r²SCAN predicts that BaCa2Sn3 in Cmcm has a total magnetic moment per atom of 0.00 μ_B/atom.

r²SCAN gives Ni5Al4Sb2 in P-3m1 a total magnetic moment per atom of 0.00 μ_B/atom.

r2SCAN+rVV10 predicts that Ca2BiI in C2/c has a total magnetic moment per atom of 0.00 μ_B/atom.

HSEsol predicts that PdIn32Sn8S31 in R3 has a total magnetic moment per atom of 0.00 μ_B/atom.

r²SCAN gives MoOsC in Pnnm a total magnetic moment per atom of 0.00 μ_B/atom.

r2SCAN+rVV10 gives Pt2ZnAl in I4/mmm a total magnetic moment per atom of 0.00 μ_B/atom.

r2SCAN+rVV10 gives NaTaN2 in R-3m a total magnetic moment per atom of 0.00 μ_B/atom.

r2SCAN+rVV10 predicts that Ca3CdS4 in Pm-3m has a total magnetic moment per atom of 0.00 μ_B/atom.